Calculated properties

Q: What does hybrid DFT (HSE06) give for SrLiCuO2 (space group Imma) (1 + 1 superlattice)?
A: The hole effective mass (harmonic mean over directions) is 0.829 m0.

Task: estimate the DFT-PBEsol result for HfCo4Zn (space group F-43m).
Answer: heat of formation -0.25 eV per atom

Task: estimate the DFT (r2SCAN) result for Na2Sr2ZnHgBi2 (space group P-4m2) (3 + 3 superlattice).
Answer: heat of formation -0.61 eV per atom

Q: What does hybrid DFT (HSE06) give for Bi₂Ag₂Sr₂Se₃S₃ (space group No. 6) (1/1 SL)?
A: The average volume per atom is 26.3 Å³ per atom.

Q: What does DFT-PBEsol give for CrFe₂Co intermetallic (space group No. 119)?
A: The heat of formation is 0.03 eV per atom.

Q: What does DFT-PBEsol give for In₂SbAs (space group No. 123) (1/1 SL)?
A: The DOS near E_F (about ±0.4 eV) is 0.550 states/eV per atom.

Q: What does DFT-PBEsol give for Er2SbSe (space group R-3m)?
A: The spin polarization around the Fermi energy is -94.07 % and the maximum local spin moment is 2.447 μB.

Q: What does EAM (force field) give for NiPtAu₂Ag₄ intermetallic (space group No. 6) (1/1 SL)?
A: The compression modulus is 127 GPa.

Task: estimate the PBEsol+DMFT result for Ti2Au (space group I4/mmm).
Answer: highest long-lived on-site d-electron moment in the paramagnetic (PM) phase 0.097 μB, largest instantaneous d-shell magnetic moment 1.662 μB and quasiparticle mass enhancement 1/Z 1.166

Task: estimate the PET-OMat-S+D3(BJ) (machine-learned potential) result for Mg₄Ca₂Se₃S₃ (space group No. 13) (2/2 SL).
Answer: average volume per atom 20.2 Å³ per atom

Task: estimate the hybrid DFT (HSE06) result for TaNb₃Co₄ intermetallic (space group No. 107).
Answer: heat of formation 0.34 eV per atom

Q: What does DFT (r2SCAN) give for MgAl2Se4 (space group P-42m)?
A: The average volume per atom is 25.2 Å³ per atom.

Task: estimate the DFT-PBEsol result for the gadolinium zinc germanide GdZn₂Ge₂ (space group No. 139).
Answer: calculated energy band gap 0.00 eV

Task: estimate the PBEsol+SOC result for CoAgCu₄ intermetallic (space group No. 38) (1/1 SL).
Answer: net magnetic moment μ 0.24 Bohr magnetons per atom

Q: What does MACE-MPA-0 (machine-learned potential) give for PdPt2NiSiGe (space group P3m1) (2 + 2 superlattice)?
A: The average volume per atom is 14.9 Å³ per atom.

Q: What does DFT-PBEsol give for Nb2Mo4Co3Ru3 (space group Pmm2) (2 + 2 superlattice)?
A: The DOS near E_F (about ±0.4 eV) is 1.080 states/eV per atom and the spin polarization around the Fermi energy is -3.17 %.

Task: estimate the DFT (r2SCAN) result for Cu4TiGeSe3S3 (space group Cm) (1 + 1 superlattice).
Answer: average distance d_avg from Se to the 4 nearest atoms 2.414 angstrom and average distance d_avg from S to the 4 nearest atoms 2.292 angstrom

Q: What does r²SCAN+D3(BJ) give for InAlGa₂Se₂S₂ (space group No. 156) (1/1 SL)?
A: The average volume per atom is 24.2 Å³ per atom.

Task: estimate the DFT-PBEsol result for the yttrium bismuth oxide YBiO₃ (space group No. 156) (1/1 SL).
Answer: v_t (polycrystal) 2.264 km/s and elastic-constant Debye temperature T_D 312.7 K

Q: What does hybrid DFT (HSE06) give for NbMo2Al (space group P4/mmm)?
A: The DOS near E_F (about ±0.4 eV) is 0.666 states/eV per atom, the G_H is 71.49 GPa, the VRH Young's modulus is 192.8 GPa, the elastic stiffness constant C11 is 314.1 GPa, the elastic stiffness constant C12 is 143.8 GPa and the elastic stiffness constant C13 is 185.9 GPa.

Q: What does r²SCAN+D4 give for GaAu₃Te₂Se₂ (space group No. 42) (1/1 SL)?
A: The calculated energy band gap is 0.00 eV.

Task: estimate the r²SCAN+D3(BJ) result for a two-dimensional crystal of Ni₂AsSe₂ (double layer, interlayer rotation 180°, Se at the As top site).
Answer: a 3.574 angstrom, mean distance to the closest neighbouring atom 2.371 angstrom, vertical distance between the top and bottom atoms 12.35 angstrom and spacing d between monolayer centers in the bilayer 7.535 angstrom

Task: estimate the hybrid DFT (HSE06) result for the titanium aluminum oxide Ti₂AlO (space group No. 194).
Answer: average volume per atom 12.6 Å³ per atom

Q: What does DFT-PBEsol give for Cu3FeSe4 (space group P-43m)?
A: The polycrystalline longitudinal sound velocity is 3.195 km/s, the v_t (polycrystal) is 1.742 km/s and the elastic-constant Debye temperature T_D is 213.0 K.